Calculated properties

Crystal & Symmetry & System & Functional & ²⁷Al nuclear quadrupole coupling constant (NQCC) [MHz] & ∫(ρ↑ − ρ↓) dV over the atom's Voronoi cell [electrons] \\
\hline
wurtzite AlN & P63mc & Hf on Al's site next to Zr on Al's site, charge -1, spin 1/2, about Cs symmetry, nucleus: Al with 4 N at 1.85 to 1.90 Å, 4.12 Å from the atom with the most spin, mean of 2 alike & PBEsol on HSE06 geometries & -1.83 & 0.030 \\
α-alumina & - & complex of substitutional Ca on the Al site and substitutional Zr on the Al site (CaAl–ZrAl), charge -1, spin 1/2, about C3 symmetry, nucleus: Al with 6 O at 1.81 to 2.00 Å, 2.89 Å from the atom with the most spin, mean of 3 alike & PBEsol on HSE06 geometries & 4.43 & 0.003 \\